First-principles data

| Crystal | Space group | Functional | Result |
|---|---|---|---|
| Ti2Ni9Ga | P4/mmm | r2SCAN | mean Bader charge on titanium atoms 1.45 e; mean Bader charge on nickel atoms -0.37 e; mean Bader charge on gallium atoms 0.45 e |
| Sc4Sb2O | I4/mmm | r2SCAN | mean Bader charge on scandium atoms 1.44 e; mean Bader charge on antimony atoms -2.14 e; mean Bader charge on oxygen atoms -1.50 e |
| Mg5Pt6Ag | Immm | r2SCAN | mean Bader charge on magnesium atoms 1.63 e; mean Bader charge on platinum atoms -1.35 e; mean Bader charge on silver atoms -0.04 e |
| AgTeCl5 | Cc | r2SCAN+rVV10 | mean Bader charge on silver atoms 0.63 e; mean Bader charge on tellurium atoms 1.82 e; mean Bader charge on chlorine atoms -0.49 e |
| Nb2RuSi2 | C2/m | r2SCAN | mean Bader charge on niobium atoms 1.09 e; mean Bader charge on ruthenium atoms -1.34 e; mean Bader charge on silicon atoms -0.42 e |
| UTiO5 | C2/c | r2SCAN | mean Bader charge on uranium atoms 3.07 e; mean Bader charge on titanium atoms 2.38 e; mean Bader charge on oxygen atoms -1.09 e |
| Mg8RhAu2 | C2/m | r2SCAN | mean Bader charge on magnesium atoms 1.46 e; mean Bader charge on rhodium atoms -4.78 e; mean Bader charge on gold atoms -3.47 e |
| Hf2ZrAl | P4/mmm | r2SCAN | mean Bader charge on hafnium atoms 0.25 e; mean Bader charge on zirconium atoms 0.53 e; mean Bader charge on aluminum atoms -1.04 e |
| HfCrGa5 | P4/mmm | r2SCAN | mean Bader charge on hafnium atoms 1.35 e; mean Bader charge on chromium atoms 0.46 e; mean Bader charge on gallium atoms -0.36 e |
| Cd2VO3(PO4) | Cm | r2SCAN | mean Bader charge on cadmium atoms 1.44 e; mean Bader charge on vanadium atoms 2.30 e; mean Bader charge on phosphorus atoms 3.88 e; mean Bader charge on oxygen atoms -1.30 e |
| YScRhIr | F-43m | r2SCAN | mean Bader charge on yttrium atoms 1.64 e; mean Bader charge on scandium atoms 1.61 e; mean Bader charge on rhodium atoms -1.31 e; mean Bader charge on iridium atoms -1.94 e |
| ordered Mg1.5Zn0.5Ag | Cmmm | r2SCAN | mean Bader charge on magnesium atoms 1.55 e; mean Bader charge on silver atoms -1.63 e; mean Bader charge on zinc atoms -1.39 e |
| C17H13BrO2Se | P-1 | r2SCAN+rVV10 | mean Bader charge on carbon atoms 0.00 e; mean Bader charge on hydrogen atoms 0.08 e; mean Bader charge on oxygen atoms -1.12 e; mean Bader charge on selenium atoms 1.27 e; mean Bader charge on bromine atoms -0.09 e |
| Pd2SnAs | P21/c | r2SCAN | mean Bader charge on palladium atoms -0.32 e; mean Bader charge on tin atoms 0.64 e; mean Bader charge on arsenic atoms 0.00 e |
| Al2TeO6 | Pnnm | r2SCAN | mean Bader charge on aluminum atoms 2.60 e; mean Bader charge on tellurium atoms 3.47 e; mean Bader charge on oxygen atoms -1.44 e |
| MoCrGaC | P-6m2 | r2SCAN | mean Bader charge on molybdenum atoms 0.83 e; mean Bader charge on chromium atoms 1.01 e; mean Bader charge on gallium atoms -0.33 e; mean Bader charge on carbon atoms -1.51 e |